Ca₃LaIn₄ (P4/mmm) by DFT-r2SCAN -> plasma energy 4.40 eV, root-mean-square Fermi velocity 6.82 ×10⁵ m/s, λ × ρ_0 18.2 ×10⁻¹⁶ Ω m², min. plasma freq. 3.95 eV, plasma frequency along the direction where it is highest 4.61 eV, product of bulk resistivity and mean free path (ρ_0λ) along the optimal axis 16.8 ×10⁻¹⁶ Ω m²
CoPd₅As (P4/mmm) by DFT-r2SCAN -> Co 3d orbital occupancy per atom 7.4, occupied Co 3d band center relative to the Fermi level -3.03 eV, Pd 4d orbital occupancy per atom 9.3, occupied Pd 4d band center relative to the Fermi level -2.94 eV, As 4s orbital occupancy per atom 1.6, occupied As 4s band center relative to the Fermi level -12.25 eV
Sr₄In₂Ga (R-3m) by DFT-r2SCAN -> In 5s orbital occupancy per atom 1.6, occupied In 5s band center relative to the Fermi level -5.14 eV, In 5p orbital occupancy per atom 3.1, occupied In 5p band center relative to the Fermi level -1.00 eV, Ga 4s orbital occupancy per atom 1.8, occupied Ga 4s band center relative to the Fermi level -5.63 eV
Li₂MgGeS₄ (Pmn2₁) by r2SCAN + SOC -> hole-band spin splitting 2 meV, spin splitting of the conduction band 0.00 meV
MgIrGa (I4mm) by DFT-r2SCAN -> unscreened Drude ħω_p 3.22 eV, smallest principal Drude plasma energy ħω_p 2.92 eV, energy of the lowest-lying plasmon 17.91 eV, total solar absorptance of an opaque surface 53 %, visible light transmission (VLT) through a 10 nm film 23 %, width of the energy range where the principal components of Re ε differ in sign 0.00 eV
MnSi₂O₅ (C2/c) by r2SCAN+U -> Pugh's ratio B/G 2.22, longitudinal sound velocity v_L 7.91 km/s, transverse wave speed c_T 4.19 km/s, mean sound velocity v_m 4.69 km/s, characteristic Debye temperature Θ 654 K, lower limit of lattice thermal conductivity 2.0 W/(m K)
NbSn₂ (P6₂22) by DFT-r2SCAN -> orbital-resolved DOS at E_F for Nb 4d (eV⁻¹ per Nb atom) 1.59, orbital-resolved DOS at E_F for Sn 5s (eV⁻¹ per Sn atom) 0.032, orbital-resolved DOS at E_F for Sn 5p (eV⁻¹ per Sn atom) 0.17
CaCo(CO₃)₂ (R-3) by r2SCAN+U shifted to the HSE06 gap -> long-wavelength index of refraction 1.71, electronic dielectric constant 2.92, 589 nm refractive index 1.73, long-wavelength birefringence 0.191, birefringence (λ = 589 nm) 0.202, ν_d 54
Sc₂V₄Fe₃C₃ (C2/c) by DFT-r2SCAN -> orbital-resolved DOS at E_F for Sc 3d (eV⁻¹ per Sc atom) 0.40, orbital-resolved DOS at E_F for V 3d (eV⁻¹ per V atom) 0.75, orbital-resolved DOS at E_F for Fe 3d (eV⁻¹ per Fe atom) 0.51, orbital-resolved DOS at E_F for C 2p (eV⁻¹ per C atom) 0.077
CoNi₂ (C2/m) by DFT-r2SCAN -> orbital-resolved DOS at E_F for Co 3d (eV⁻¹ per Co atom) 0.82, orbital-resolved DOS at E_F for Ni 3d (eV⁻¹ per Ni atom) 0.88
CuFeAlS4 (P4122) by DFT-r2SCAN -> logarithmic derivative of the magnetic moment with respect to volume 1.65, inverse volume compressibility 96.0 GPa
Ta₂Co₂₁B₆ (Fm-3m) by DFT-r2SCAN -> average Bader charge of Ta 1.39 e, average Bader charge of Co 0.00 e, average Bader charge of B -0.47 e